DFT results

BiSbTe<sub>3</sub> (R-3m), R-3m order with 33% unlike pairs by revPBE+D3(BJ) -> configurational energy relative to the ordered R-3m structure containing 0% unlike pairs 0.416 meV per atom
Sc2InAl2N5 (R-3m), R-3m order with 25% unlike pairs by vdW-DF-cx (remark: doubtful: it includes the strain energy of another functional's geometry) -> configurational energy relative to the ordered R-3m structure containing 0% unlike pairs -18.40 meV per atom